DFT results

In the lab, Cr4KO8 (I4/m) shows a saturation moment per atom of 0.68 μB. r2SCAN predicts that hollandite-type Cr4KO8 has a largest site-resolved magnetic moment of 1.94 Bohr magnetons, a magnetization of 0.75 T, a Fermi-level spin polarization magnitude of 100 % and an energy of the lowest non-ferromagnetic order relative to the ferromagnetic state of 10 meV per magnetic atom.